Simulation summary

[HSE06] Rb2LiCrI6 (P-3m1), (10-10) surface, 6.8 Å film: surface energy γ = 0.1 J/m²
[vdW-DF-cx] rhombohedral Au4In5Sn3 (R3m), substitutional cadmium on the indium site (site 1 of 5), 20% Cd: DOS within ~0.4 eV of EF = 0.352 states/eV per atom
[HSE12] monoclinic Ag2Cu3Al (P2/m), (001) facet, 13.1 Å film: DOS within ~0.2 eV of EF = 0.215 states/eV per atom
[r²SCAN] tetragonal Rh4ZnGe2 (P4/mmm), neutral nitrogen interstitial, 28-atom cell: DOS within ~0.4 eV of EF = 0.289 states/eV per atom
[r²SCAN] cubic Cs2TcBr6 (Fm-3m), (110) facet, 11.1 Å film: DOS within ~0.2 eV of EF = 1.625 states/eV per atom
[HSE06+D3] monoclinic AgGaP2S6 (C2), freestanding sheet, 1 layer: valence band maximum below the vacuum level = 6.5 eV
[r²SCAN] monoclinic LaCoC (P21/c), (001) facet, 11.1 Å film: DOS within ~0.2 eV of EF = 0.647 states/eV per atom
[r²SCAN] orthorhombic CaRhBi (Pnma), (010) facet, 9.3 Å film: mean nearest-neighbour distance = 2.737 Å, film thickness (nucleus to nucleus) = 7.794 Å, shortest interatomic distance d_min = 2.614 Å
[HSE06] tetragonal Pd2AgCu3 (P4/mmm), (101) facet, 8.5 Å film (remark: doubtful: it includes the strain energy of another functional's geometry): surface energy γ = 1.4 J/m²
[r²SCAN] ScPtNiSn (F-43m), (110) surface, 9.0 Å film: surface energy γ = 1.2 J/m²
[HSE06] vacancy-ordered double perovskite Rb2HfCl6, substitutional tellurium on the hafnium site, 1 in 4 (remark: doubtful: it includes the strain energy of another functional's geometry): substitutional energy = 7.3 eV
[HSE06] Pt2Cu (P3m1), Au substituting for Cu (next to 3 Cu and 9 Pt), 1 in 12 (remark: doubtful: it includes the strain energy of another functional's geometry): substitutional energy = 0.5 eV